Calculated properties

V8N(100) on top of NdOCl(001)
functional: r2SCAN+rVV10
shortest nearest-neighbour distance across the interface: 2.41 angstrom
interfacial dipole energy: 1.30 eV